When KNaTa2O6 in Amm2 (at 5 GPa) is calculated with optB88-vdW, the calculated smallest direct gap is 2.368 eV.